When ScHf3N (space group Pmn21) is calculated with r2SCAN meta-GGA, the states at the Fermi level per eV per atom of its element (Sc 3d) is 0.71, the states at the Fermi level per eV per atom of its element (Hf 5d) is 0.72 and the states at the Fermi level per eV per atom of its element (N 2p) is 0.065.
When Zr4TiSiSb2 (space group I4/mcm) is calculated with r2SCAN meta-GGA, the states at the Fermi level per eV per atom of its element (Zr 4d) is 0.85, the states at the Fermi level per eV per atom of its element (Ti 3d) is 1.33, the states at the Fermi level per eV per atom of its element (Si 3p) is 0.075, the states at the Fermi level per eV per atom of its element (Sb 5s) is 0.011 and the states at the Fermi level per eV per atom of its element (Sb 5p) is 0.079.
When Co3Ni2Pt2 (space group C2/m) is calculated with r2SCAN meta-GGA, the states at the Fermi level per eV per atom of its element (Co 3d) is 0.91, the states at the Fermi level per eV per atom of its element (Ni 3d) is 0.94 and the states at the Fermi level per eV per atom of its element (Pt 5d) is 0.33.
We ran r2SCAN meta-GGA on Cu2AuSi (space group Pmmm) and found that its states at the Fermi level per eV per atom of its element (Cu 3d) is 0.10, its states at the Fermi level per eV per atom of its element (Au 5d) is 0.075 and its states at the Fermi level per eV per atom of its element (Si 3p) is 0.37.
We ran r2SCAN meta-GGA on Sc2Nb3Si4 (space group Pnma) and found that its states at the Fermi level per eV per atom of its element (Sc 3d) is 0.32, its states at the Fermi level per eV per atom of its element (Nb 4d) is 0.58 and its states at the Fermi level per eV per atom of its element (Si 3p) is 0.091.
When Hf2VAl3 (space group R-3m) is calculated with r2SCAN meta-GGA, the states at the Fermi level per eV per atom of its element (Hf 5d) is 0.48, the states at the Fermi level per eV per atom of its element (V 3d) is 0.23 and the states at the Fermi level per eV per atom of its element (Al 3p) is 0.066.
We ran r2SCAN meta-GGA on V2CrGa (space group Ama2) and found that its states at the Fermi level per eV per atom of its element (V 3d) is 0.81, its states at the Fermi level per eV per atom of its element (Cr 3d) is 0.69, its states at the Fermi level per eV per atom of its element (Ga 4s) is 0.025 and its states at the Fermi level per eV per atom of its element (Ga 4p) is 0.23.
When Ni6PtSb (space group Fm-3m) is calculated with r2SCAN meta-GGA, the states at the Fermi level per eV per atom of its element (Ni 3d) is 0.81, the states at the Fermi level per eV per atom of its element (Pt 5d) is 0.62, the states at the Fermi level per eV per atom of its element (Sb 5s) is 0.077 and the states at the Fermi level per eV per atom of its element (Sb 5p) is 0.22.
When V6NiRh5 (space group Immm) is calculated with r2SCAN meta-GGA, the states at the Fermi level per eV per atom of its element (V 3d) is 0.99, the states at the Fermi level per eV per atom of its element (Ni 3d) is 0.32 and the states at the Fermi level per eV per atom of its element (Rh 4d) is 0.34.
When ScPdPtAu (space group I-4m2) is calculated with r2SCAN meta-GGA, the states at the Fermi level per eV per atom of its element (Sc 3d) is 0.41, the states at the Fermi level per eV per atom of its element (Pd 4d) is 0.12, the states at the Fermi level per eV per atom of its element (Pt 5d) is 0.14 and the states at the Fermi level per eV per atom of its element (Au 5d) is 0.049.
When Sc6ZnBi2 (space group P-62m) is calculated with r2SCAN meta-GGA, the states at the Fermi level per eV per atom of its element (Sc 3d) is 0.63, the states at the Fermi level per eV per atom of its element (Zn 3d) is 0.017, the states at the Fermi level per eV per atom of its element (Bi 6s) is 0.001 and the states at the Fermi level per eV per atom of its element (Bi 6p) is 0.074.
We ran r2SCAN meta-GGA on ScZr5In3 (space group P63/mcm) and found that its states at the Fermi level per eV per atom of its element (Sc 3d) is 0.61, its states at the Fermi level per eV per atom of its element (Zr 4d) is 1.15, its states at the Fermi level per eV per atom of its element (In 5s) is 0.020 and its states at the Fermi level per eV per atom of its element (In 5p) is 0.18.
When Y7Fe4C9 (space group C2/m) is calculated with r2SCAN meta-GGA, the states at the Fermi level per eV per atom of its element (Y 4d) is 0.18, the states at the Fermi level per eV per atom of its element (Fe 3d) is 0.22 and the states at the Fermi level per eV per atom of its element (C 2p) is 0.064.
When Sr2Y3Te6 (space group C2/m) is calculated with r²SCAN+rVV10, the states at the Fermi level per eV per atom of its element (Sr 4d) is 0.28, the states at the Fermi level per eV per atom of its element (Y 4d) is 0.73, the states at the Fermi level per eV per atom of its element (Te 5s) is 0.002 and the states at the Fermi level per eV per atom of its element (Te 5p) is 0.043.
When Ca4GeBr5 (space group C2/m) is calculated with r²SCAN+rVV10, the states at the Fermi level per eV per atom of its element (Ca 3d) is 0.17, the states at the Fermi level per eV per atom of its element (Ge 4s) is 0.006, the states at the Fermi level per eV per atom of its element (Ge 4p) is 1.63 and the states at the Fermi level per eV per atom of its element (Br 4p) is 0.025.
When Ba2MnInSe5 (space group Cmc21) is calculated with r²SCAN+rVV10, the states at the Fermi level per eV per atom of its element (Ba 5d) is 0.038, the states at the Fermi level per eV per atom of its element (Mn 3d) is 0.51, the states at the Fermi level per eV per atom of its element (In 5s) is 0.005, the states at the Fermi level per eV per atom of its element (In 5p) is 0.009 and the states at the Fermi level per eV per atom of its element (Se 4p) is 0.39.
We ran r2SCAN meta-GGA on Mg2NiZn (space group Imm2) and found that its states at the Fermi level per eV per atom of its element (Ni 3d) is 0.58 and its states at the Fermi level per eV per atom of its element (Zn 3d) is 0.004.
We ran r2SCAN meta-GGA on ordered Hf0.5Zr0.5Si (space group P21/m) and found that its states at the Fermi level per eV per atom of its element (Hf 5d) is 0.32, its states at the Fermi level per eV per atom of its element (Zr 4d) is 0.33 and its states at the Fermi level per eV per atom of its element (Si 3p) is 0.059.
When LaNi2Zn (space group R-3m) is calculated with r2SCAN meta-GGA, the states at the Fermi level per eV per atom of its element (La 5d) is 0.58, the states at the Fermi level per eV per atom of its element (La 4f) is 0.058, the states at the Fermi level per eV per atom of its element (Ni 3d) is 0.45 and the states at the Fermi level per eV per atom of its element (Zn 3d) is 0.020.
We ran r2SCAN meta-GGA on Pd3Ga7 (space group Im-3m) and found that its states at the Fermi level per eV per atom of its element (Pd 4d) is 0.085, its states at the Fermi level per eV per atom of its element (Ga 4s) is 0.051 and its states at the Fermi level per eV per atom of its element (Ga 4p) is 0.19.
When LaPt4Sn2 (space group I4/mcm) is calculated with r2SCAN meta-GGA, the states at the Fermi level per eV per atom of its element (La 5d) is 0.37, the states at the Fermi level per eV per atom of its element (La 4f) is 0.050, the states at the Fermi level per eV per atom of its element (Pt 5d) is 0.21, the states at the Fermi level per eV per atom of its element (Sn 5s) is 0.062 and the states at the Fermi level per eV per atom of its element (Sn 5p) is 0.30.
When BaAu4In2Ga (space group R-3m) is calculated with r2SCAN meta-GGA, the states at the Fermi level per eV per atom of its element (Ba 5d) is 0.46, the states at the Fermi level per eV per atom of its element (Au 5d) is 0.075, the states at the Fermi level per eV per atom of its element (In 5s) is 0.11, the states at the Fermi level per eV per atom of its element (In 5p) is 0.35, the states at the Fermi level per eV per atom of its element (Ga 4s) is 0.16 and the states at the Fermi level per eV per atom of its element (Ga 4p) is 0.30.
We ran r2SCAN meta-GGA on NiAl6 (space group Cmcm) and found that its states at the Fermi level per eV per atom of its element (Ni 3d) is 0.47 and its states at the Fermi level per eV per atom of its element (Al 3p) is 0.22.
We ran r2SCAN meta-GGA on Ti4Ta2Nb5 (space group P-1) and found that its states at the Fermi level per eV per atom of its element (Ti 3d) is 1.56, its states at the Fermi level per eV per atom of its element (Ta 5d) is 0.97 and its states at the Fermi level per eV per atom of its element (Nb 4d) is 1.10.